Computed values

- Zr [P63/mmc], Co on Zr's site at the prismatic ⟨a⟩ edge dislocation, Burgers vector 1/3⟨11-20⟩, line along [0001], glide plane (1-100), one defect per 10.2 Å of line: PBEsol distance between Co and its closest neighboring atom at the core 2.50 Å, Löwdin charge on Co at the dislocation core 0.32 e, separation between the most favourable binding site and the centre of the dislocation core 1.7 Å, ΔV/V (Voronoi) of its most favorable site in the clean core -4.2 %